Compound  Space group  Case  Theory  Remark  Result
amorphous InGaZnO4 of low density (5.24 g/cm³)  -  O atom (bonded to 2 Ga and 1 Zn; 2.63 Å from the defect) at an O vacancy holding one H (charge -1; as H on metal; the missing O was bonded to 2 Ga and 1 Zn; nearest metals Ga at 1.8 Å, Ga at 1.9 Å, Zn at 2.4 Å, Zn at 3.1 Å and Zn at 3.3 Å)  HSE06 on r2SCAN geometries  such values missed their lab check; a learned potential made the glass; metals trap two of the electrons, and in HSE06 such forms are almost never as stable as charge +1  quadrupole coupling C_Q of ¹⁷O 5.69 MHz
the reaction Ni(dmap)2* → Ni(dmap)* + dmap* on Ni/Si-terminated NiSi(111)  -  dmap: 1-dimethylamino-2-propoxide  harmonic transition-state theory on RPBE//rev-vdW-DF2  the surface itself rearranges; DFT didn't follow the whole path  log10 of the forward rate constant in s⁻¹ (200 °C) 13.0; log10 of the forward rate constant in s⁻¹ (300 °C) 13.1; log10 of the forward rate constant in s⁻¹ (400 °C) 13.1; log10 of the backward rate constant in s⁻¹ (300 °C, per site at unit coverages) -15.6; log10 of the reaction probability per collision from the gas (300 °C) -2.4
FeI(CO)₄⁺ formation from gas-phase FeI₂(CO)₄ (e⁻ + FeI₂(CO)₄ → FeI(CO)₄⁺ + I + 2e⁻)  -  -  B2GP-PLYP-D3(BJ)//ωB97X-D3(BJ)  not checked against measurements; includes a large, rough spin-orbit shift  thermochemical threshold energy at 0 K 9.80 eV
bulk YF3  Pnma  etch reaction YF3(s) + CH4(g) → YF2(CH3)(g) + HF(g)  r2SCAN+rVV10  -  overall reaction energy per atom removed 7.55 eV
amorphous Al₂O₃ surface with an OH density of 7.2 nm⁻²  -  Mo(CO)6 adsorbed on a full inhibitor layer of isopropanol (bound by iPrOH + OH* → C3H7O* + H2O; 3.6 per nm²), less one molecule per cell,, 1.11 nm² surface unit cell  ωB97M-V//r2SCAN+rVV10  not checked against measurements; one patch of a glass that a learned potential made; the slab has a lower form  molecular adsorption energy (negative if bound) -0.77 eV
the aqueous equilibrium [Cu(CH2N5)(H2O)5]⁺ + CH2N5⁻ ⇌ [Cu(CH2N5)2(H2O)3] + 2 H2O  -  ligand, in any protonation state: 5-aminotetrazolate  PBE0-D3(BJ)/SMD//B3LYP-D4 with no outer waters  the same calculation in ωB97M-V/SMD missed its lab check; the method's mean absolute error on like measurements is 8.8 log units  log10 of the binding constant at 25 °C 8.7
(2×1)-reconstructed Si(100) surface with each dimer atom capped by a single H  -  band of the symmetric C-H stretch of CH3 bonded to O (2 modes per cell) at the reacting site after the step Si-H* + Si(nPr)(OMe)3 → Si-Si(nPr)(OMe)2* + MeOH, 1.2 nm² supercell  DFT (PBEsol)  the product may have lower forms  mean length of the stretching bonds 1.109 Å
monoclinic HfO₂  -  Re_Hf center, chemical potentials referenced to the elemental phases  rev-vdW-DF2 with HSE06 band edges  not checked against measurements  formation energy with Fermi level in mid gap 7.58 eV; most stable charge with Fermi level in mid gap 1 e
dissociation of adsorbed Al(C₂H₅)Cl₂ into adsorbed Al(C₂H₅)Cl and Cl on the Al/Ir-terminated IrAl(110) surface  -  -  harmonic transition-state theory on rev-vdW-DF2  this method missed its lab check on barriers  log10 of the forward rate constant in s⁻¹ (200 °C) 9.7; log10 of the forward rate constant in s⁻¹ (300 °C) 10.2; log10 of the forward rate constant in s⁻¹ (400 °C) 10.7; log10 of the backward rate constant in s⁻¹ (300 °C, per site at unit coverages) 10.3; log10 of the reaction probability per collision from the gas (300 °C) 0.0
the gas-phase dissociation MoO2Cl(NEtMe) → MoO2(NEtMe) + Cl  -  -  B2GP-PLYP-D3(BJ)//ωB97X-D3(BJ)  not checked against measurements  bond dissociation energy at 0 K 4.51 eV
aqueous protolytic equilibrium [Au(OH)(H₂O)₃]²⁺ ⇄ [Au(OH)₂(H₂O)₂]⁺ + H⁺  -  -  PBE0-D3(BJ)/SMD//B3LYP-D4 with no outer waters and a literature proton hydration energy  the same calculation in ωB97M-V/SMD missed its lab check; the method's mean absolute error on like measurements is 4.1 log units  pKa at 25 °C -10.2
TiN(100) (clean surface)  -  C atom (in C3H9Si; bonded to 3 H and Si, and to Ti of the surface) of reacted SiMe3Cl (split into C3H9Si (on N and Ti) and Cl (on Ti)), surface concentration Γ = 0.86 nm⁻²  r2SCAN ΔSCF on r2SCAN+rVV10 geometries  not checked against measurements; other products may be lower  core-level C 1s binding-energy shift (relative to C bonded to 3 H and Si in gaseous SiMe3Cl, after adding the adsorbate-free surface's work function) -2.31 eV; initial-state part of the C 1s shift (relative to C bonded to 3 H and Si in gaseous SiMe3Cl, after adding the adsorbate-free surface's work function) -0.20 eV; final-state (screening) part of the C 1s shift (relative to C bonded to 3 H and Si in gaseous SiMe3Cl, after adding the adsorbate-free surface's work function) -2.11 eV